A Zn atom (neighbours O at 1.97, 1.98, 2.07 and 2.10 Å; nearest metal Ga at 2.83 Å; 4.38 Å from the defect) at an O vacancy (charge +1; the missing O was bonded to 1 In, 1 Ga and 2 Zn; nearest metals Ga at 1.6 Å, Zn at 2.1 Å, In at 2.3 Å, Zn at 2.7 Å and Ga at 3.4 Å) in a-InGaZnO4 cooled at a rate of 270 × 10¹² K/s was studied in r2SCAN meta-GGA (remark: a learned potential made the glass; the structure isn't a minimum in HSE06; this form is never the stable one in HSE06), where its s-orbital spin population in the atom's PAW sphere equals 0.002 electrons, its atomic p spin population (PAW sphere) equals 0.000 electrons and its d-projected spin population within the atomic PAW sphere equals 0.002 electrons. the gas-phase reaction Ti(SiH3)(NMe2)3 → Ti(NMe2)3 + SiH3 was studied in a collision-limit estimate on ωB97M(2)//PBE0-D3(BJ) (remark: not checked against measurements), where its log10(k∞,max/s⁻¹) at 200 °C equals -9.6, its log10(k∞,max/s⁻¹) at 300 °C equals -4.7 and its log10(k∞,max/s⁻¹) at 400 °C equals -1.3. Within r2SCAN+rVV10//rev-vdW-DF2, MoO(OH)Cl* → MoOCl* + OH* on the Mo/N-terminated β-Mo2N(001) surface (remark: this method puts whole depositions too far uphill) is found to have a reaction energy E_rxn, non-interacting separate adsorbates of 0.23 eV. Within PBE0-D3(BJ)//ωB97X-D3(BJ), gaseous CF3COF (name: trifluoroacetyl fluoride) (remark: this method's mean absolute error is over its lab check's limit) is found to have an adiabatic electron affinity EA_ad of 0.58 eV. Within DFT (PBEsol), GaN [P63mc] (wurtzite structure, in tension along [0001], other stresses relaxed) (remark: the same calculation in r2SCAN missed its lab check) is found to have an ideal strength in tension (first peak of the true stress vs. strain curve) of 33.6 GPa. the reaction CH3Cl* → CH3* + Cl* on Al/Rh-terminated RhAl(110) was studied in harmonic transition-state theory on RPBE//rev-vdW-DF2, where its log₁₀ of the forward rate constant k_f (s⁻¹) at 200 °C equals 6.0, its log₁₀ of the forward rate constant k_f (s⁻¹) at 300 °C equals 7.4, its log₁₀ of the forward rate constant k_f (s⁻¹) at 400 °C equals 8.3, its log10 of the backward rate constant in site⁻¹ s⁻¹ at 300 °C and unit coverages equals 0.5 and its base-10 logarithm of the reactive sticking coefficient at 300 °C equals -8.9. Within binary-encounter-Bethe (BEB) theory on Hartree-Fock orbitals with an ωB97M-V threshold, gaseous Si(OH)3(OMe) (name: trihydroxy(methoxy)silane) (remark: not checked against measurements) is found to have an electron-impact total ionization cross section (TICS) at 100 eV of 11.4 Å², an electron-impact total ionization cross section (TICS) at 200 eV of 9.77 Å², an electron-impact total ionization cross section (TICS) at 500 eV of 6.07 Å² and an electron-impact total ionization cross section (TICS) at 1000 eV of 3.76 Å². F on O's site in amorphous In-Ga-Zn oxide (In:Ga:Zn = 4:1:1) (at an O site originally bonded to In at 2.12 Å, In at 2.15 Å, In at 2.17 Å, In at 2.20 Å) was studied in HISS (remark: a learned potential made the glass; not checked against measurements; one site in one model), where its O vacancy filling energy relative to ½F2 (q = 0 empty, q = +1 filled, E_F at the CBM, negative if exothermic) equals -4.87 eV and its O vacancy filling energy relative to ½F2 (q = +2 empty, q = +1 filled, E_F at the CBM, negative if exothermic) equals -3.85 eV. A Ga atom (bonded to 4 O at 1.81 to 1.87 Å) (the lower in coupling of 2 such) in amorphous mixed oxide of indium, gallium and zinc in the atomic proportions 2:2:1 (quenched structure 3, no defects) was studied in HSE06 on r2SCAN geometries (remark: such values missed their lab check; a learned potential made the glass), where its quadrupole interaction constant C_Q of the ⁷¹Ga nucleus equals -16.8 MHz. Within B2GP-PLYP-D3(BJ)//ωB97X-D3(BJ), CrO3 → CrO2 + O (gas phase) (remark: not checked against measurements; the double hybrid and the other functionals disagree; spin-contaminated) is found to have a dissociation energy at 0 K of 5.86 eV. Within PBEsol on rescaled r2SCAN geometries, a free-standing 1.78 nm thick (111) film of cubic Ir [Fm-3m, #225] (8 layers of atoms, upper face decorated with ordered nitrogen adatoms (7.8 nm⁻²), J ∥ [1-21], T = 300 K) (remark: not checked against measurements) is found to have a width-normalised ballistic conductance for a chemical potential shift of -0.2 eV of 34.2 G₀/nm, a width-normalised ballistic conductance for a chemical potential shift of -0.1 eV of 34.4 G₀/nm, a width-normalised ballistic conductance for a chemical potential shift of +0.1 eV of 34.0 G₀/nm and a width-normalised ballistic conductance for a chemical potential shift of +0.2 eV of 34.6 G₀/nm. Within RPBE//rev-vdW-DF2, CH3C(CH2)N* → CH3C(CH)N* + H* on the Si-terminated Mo3Si(110) surface (remark: not checked against measurements) is found to have a reaction energy E_rxn, non-interacting separate adsorbates of 0.23 eV. Zn at the Si position in orthorhombic Si2N2O [Cmc21, #36] (charge 0, spin 1, about C1 symmetry, nucleus: N with 2 Si at 1.66 to 1.67 Å and 1 Zn at 1.92 Å, 3.03 Å from the atom with the most spin) was studied in DD-PBE0 on HSE06 geometries, where its isotropic ¹⁴N hfcc equals 6.21 MHz, its ¹⁴N anisotropic hyperfine constant b (A∥ = a + 2b) equals 1.40 MHz, its ¹⁴N nuclear quadrupole coupling constant equals -1.81 MHz and its net spin within the atom's Voronoi cell equals 0.051 electrons. Within unimolecular rate theory on ωB97M-V//PBE0-D3(BJ), gaseous TaCl3 (10 Pa in a N2 background of 100 Pa) (remark: this method missed its lab check on main-group rates; the fastest channel needs a change of spin, so may be far slower; spin-contaminated; a ground state's spin is unsure) is found to have a log10 of an upper bound on the total one-step unimolecular decomposition rate in s⁻¹ at 100 °C of -51.1, a log10 of an upper bound on the total one-step unimolecular decomposition rate in s⁻¹ at 200 °C of -37.5, a log10 of an upper bound on the total one-step unimolecular decomposition rate in s⁻¹ at 300 °C of -28.8 and a log10 of an upper bound on the total one-step unimolecular decomposition rate in s⁻¹ at 400 °C of -22.7. Within DD-RSH-CAM, Cu at the Al position in zinc blende AlAs is found to have a Cu–As nearest-neighbour bond length for charge -1 of 2.44 Å, a copper displacement from the lattice site in the -1 charge state of 0.00 Å, a Cu–As nearest-neighbour bond length for charge -2 of 2.40 Å and a copper displacement from the lattice site in the -2 charge state of 0.01 Å. Within RPBE at r2SCAN's lattice, a N interstitial defect complexed with a N interstitial defect in monoclinic HfO2 (charge +2, at a 3-fold site of O, C1 symmetry, local vibrational mode: the highest of 4, shared by the defect's N and N) (remark: its lab check passed, but had no case like this) is found to have a harmonic vibrational frequency of 1640 cm⁻¹. Within r2SCAN meta-GGA, the 12 non-hydroxyl O atoms (those within 4 Å of the defect) at interstitial H (charge +1; as a hydroxyl; nearest metals Zn at 2.4 Å, Zn at 2.4 Å, Zn at 2.6 Å, Zn at 2.8 Å and Zn at 2.8 Å) in a-GaZnO (Ga:Zn = 1:5) (remark: not checked against measurements; a learned potential made the glass; includes a lasting rearrangement of the glass; without the cell's charged background, about 0.2 eV higher per unit of positive charge) is found to have an average defect-induced change in the initial-state O 1s binding energy of the same atoms of 0.04 eV. Within r2SCAN + T-matrix and Boltzmann transport, As on In's site in zinc-blende InP [F-43m] (neutral, 1e20 defects/cm³) (remark: this method missed its lab check) is found to have an average rate of phonon scattering by defects at 0.5 THz from bond-stiffness changes alone of 0.76 ns⁻¹, an average rate of phonon scattering by defects at 1 THz from bond-stiffness changes alone of 27 ns⁻¹, an average rate of phonon scattering by defects at 1.5 THz from bond-stiffness changes alone of 150 ns⁻¹, an average rate of phonon scattering by defects at 2 THz from bond-stiffness changes alone of 46 ns⁻¹ and an average rate of phonon scattering by defects at 3 THz from bond-stiffness changes alone of 15 ns⁻¹. Within transition-state theory on RPBE with PBEsol's prefactor, a single Cu adatom on the Pd(111) surface (remark: the same calculation in r2SCAN+rVV10 missed its lab check on barriers; the slab's magnetism may be an artefact; only a scale, as the barrier is under 3 kT) is found to have a site-to-site jump frequency per path along the easiest direction at 250 °C of 2.1e+11 s⁻¹ and a site-to-site jump frequency per path along the easiest direction at 400 °C of 3.6e+11 s⁻¹. Within ωB97X-D3(BJ), gaseous Ir(N2)⁺ (triplet, cation of: (dinitrogen)iridium) is found to have a Hirshfeld atomic charge of Ir of 0.76 e, a Hirshfeld charge on the dinitrogen ligand of 0.24 e, a Hirshfeld spin population on the Ir atom of 1.98 and a Hirshfeld spin population on the dinitrogen ligand of 0.02. the gas-phase protolysis WCl6 + (CH3)2NNH2 → W(CH3N(CH3)NH)Cl5 + HCl was studied in PBE0-D3(BJ)//ωB97X-D3(BJ) (remark: the same calculation in ωB97M-V missed its lab check on transition metals' reaction enthalpies), where its 298 K reaction enthalpy equals -57.6 kJ mol⁻¹. Within rev-vdW-DF2, substitutional As at a top-layer Si site of the Si-terminated tetragonal WSi2(112) surface (remark: this method missed its lab check on pure metals) is found to have a substitution energy E_sub with AsH3 gas minus 3/2 H2 as the As reservoir and solid Si as the Si reservoir of -1.38 eV and a segregation energy E_seg with respect to the same type of site at a depth of 4.4 Å (negative if this site is favoured) of -1.27 eV. Within HSE06 ΔSCF on r2SCAN geometries, F on O's site in beta-Ga2O3 [C2/m] (charge +1, on the O site with 3 Ga at 1.84 to 1.94 Å, atom: O with 4 Ga at 1.90 to 2.06 Å, 2.7 Å from the defect) (remark: such values missed their lab check) is found to have an O 1s core-level shift relative to the same site in the perfect crystal of 0.66 eV and an O 1s binding energy minus its site-averaged value in the defect-free lattice of 0.76 eV. polar o-ZrO2 co-doped on the cation sublattice with Al (3.12%) and Ta (3.12%) (zero stress, single Zr30AlTaO64 SQS, homogeneous polarization switching via the tetragonal phase) was studied in DFT-LDA (remark: not checked against measurements), where its energy barrier for polarization reversal equals 30.4 meV per formula unit, its energy of the polarization-reversed state with respect to the starting state, for a fixed dopant arrangement equals 0.2 meV per formula unit and its P_s = ΔP/2 along the c axis equals 54.3 μC/cm2. the first transition state in the aqueous cleavage of the Si-O bond of Si(C2H5)(OH)2-OSiH3 (a cluster model of a low-k film or a silane's monolayer) by HF with H3O⁺ (3 further explicit waters, etchant at 1 mol/L, its parts already together, associative path; at this point: Si-F forms and 3 H transfers) was studied in B3LYP-D4/C-PCM, where its d(Si–O) for the bond to the leaving group equals 1.623 Å, its imaginary frequency magnitude equals 260 cm⁻¹, its Si-F distance (forming bond) equals 2.310 Å and its attack angle relative to the bond to the leaving group equals 83 °. the gas-phase reaction SiCl3(CH2CH2CH3) + Si(OOH)(OSiH3)3 → Si(OSiH3)3(OOSiCl2(CH2CH2CH3)) + HCl (second reactant: a molecular model of a hydroperoxide; surface modeled: silica) was studied in transition-state theory with Eckart tunneling on r2SCAN-D4//ωB97X-D3(BJ) (remark: not checked against measurements), where its log10 k_HPL at 100 °C (k in cm³/molecule/s) equals -28.1, its log10 k_HPL at 200 °C (k in cm³/molecule/s) equals -25.9, its log10 k_HPL at 300 °C (k in cm³/molecule/s) equals -24.4 and its log10 k_HPL at 400 °C (k in cm³/molecule/s) equals -23.4. Within r2SCAN+rVV10, ZrO2 (polar orthorhombic Pca2₁) doped with Sc on 6.25% of the cation sublattice and charge-balanced by vacancies on 1.56% of O sites ((001) film, in-plane biaxial strain +2%, a single quasi-random Zr30Sc2O63 configuration) is found to have a crystallographic density of 5.708 g/cc and an effective frequency of the polar lattice vibrations of 284 cm⁻¹. Within HSE06 band edges on the r2SCAN+rVV10 line-up, the W(111)/w-AlN(0001)/W(111) capacitor in short circuit (single-domain film of 8 cation layers, sharp interfaces, bcc W electrodes strained to the film lattice) (remark: this method missed its lab check) is found to have an electron SBH at the interface on the tail side of the polarization vector of 2.87 eV, an electron SBH at the interface on the head side of the polarization vector of 2.63 eV, a hole SBH at the interface on the tail side of the polarization vector of 2.79 eV and a hole barrier Φ_h at the interface with positive bound polarization charge of 3.03 eV. Within optB88-vdW//r2SCAN+rVV10, the reaction Mo(CO)5* + H2 → MoH(CO)5* + H* (with that H on an atom that held the fragment) on TiN(111), with a full layer of O in the places of the next N, and H on one O in three, carrying the product of Mo(CO)6 → Mo(CO)5* + CO (0.93 nm² cell) (remark: not checked against measurements; other bonds change too; the precursor's own reaction is doubtful) is found to have an energy change of reaction from isolated reactants to adsorbed products of 0.60 eV. Within transition-state theory on rev-vdW-DF2//r2SCAN+rVV10, the etch step (*O)2SiF2 + H2(g) → (*O)SiHF2 + *OH (H2 breaking the Si-O back bond; once the site has reacted with 1 HF) on amorphous SiO2 slab terminated with OH at an areal density of 4.1 nm⁻² (1.45 nm² slab cell, reaction at the Si with starting bonds of 1.57 and 1.58 Å to F and 1.60 and 1.61 Å to O, of which the 1.61 Å one is cleaved) (remark: r2SCAN+rVV10 missed its lab check on barriers; one patch of a glass that a learned potential made; one site of one small amorphous model; the surface is metastable, as it has a lower form) is found to have a log₁₀ of the barrier-crossing rate (s⁻¹ per free site) from the gas phase at 25 °C and 1 Torr of -34.6, a log₁₀ of the barrier-crossing rate (s⁻¹ per free site) from the gas phase at 250 °C and 1 Torr of -18.0 and a log₁₀ of the barrier-crossing rate (s⁻¹ per free site) from the gas phase at 600 °C and 1 Torr of -9.2. an isolated neutral Te–Tl atom pair (lowest-energy state found, with respect to the isolated atoms) was studied in scalar-relativistic r2SCAN (remark: not checked against measurements; lacks spin-orbit coupling, which matters here), where its potential energy of interaction with the atoms 1.2 Å apart equals 149.4 eV, its potential energy of interaction with the atoms 1.3 Å apart equals 96.82 eV, its potential energy of interaction with the atoms 1.4 Å apart equals 63.10 eV, its potential energy of interaction with the atoms 1.5 Å apart equals 41.12 eV, its potential energy of interaction with the atoms 1.6 Å apart equals 26.56 eV and its potential energy of interaction with the atoms 1.8 Å apart equals 10.19 eV. Within DLPNO-CCSD(T)/CBS//B3LYP-D4 plus ωB97M-V/SMD solvation, the process CH3C(O)OOH + GeHF2(GeH3) → CH3COOH + GeF2(OH)(GeH3) in the aqueous phase (undissociated solutes at 1 mol L⁻¹ in pure water, no explicit solvent molecules) (remark: checked against only a few measurements) is found to have a free-energy change ΔG from reactants to products at 25 °C of -397.7 kJ mol⁻¹.